Calculated properties

crystal, symmetry, theory, remark, energy relative to the rock-salt phase [meV atom⁻¹]
B2 CaO, -, hybrid DFT (HSE06), doubtful: it includes the strain energy of another functional's geometry, 498.6
SrO, Pm-3m, DFT (r2SCAN), -, 384.3
CsCl-type SrTe, Pm-3m, hybrid DFT (HSE06), doubtful: it includes the strain energy of another functional's geometry, 257.8
alpha-SnTe, -, DFT (LDA), -, -0.010